Calculated properties

According to AM05, a neutral Te vacancy (site 3 of 3) in HgZnSTe (P3m1) (36-atom cell, from the pure elements) (remark: doubtful: it includes the strain energy of another functional's geometry) has an E_f of 1.74 eV.
At the DFT-HSE06 level, Ge_In in Cu2InAlO4 (Imm2) (1 out of 4) shows a calculated largest eigenvalue gap in the neighborhood of the Fermi level of 1.384 eV and a calculated HOMO-LUMO energy gap ΔEHL of 0.000 eV.